DFT results

Crystal  Space group  Theory  Result
AgSeF6  Fm-3m, No. 225  r2SCAN  average volume per atom 18 Å³/atom
MnGaAlO4  Cmcm  HSE06  magnitude of the largest Mn magnetic moment within atomic spheres 4.28 μB
Co5LuP3  Pnma, No. 62  r2SCAN  J_s 0.11 T; spin polarization ratio at the Fermi level 5 %
GaRh2Sr  R-3m, No. 166  r2SCAN  spectral extent of optical hyperbolicity 0.00 eV; mean interband ε″ (800–2500 nm) 43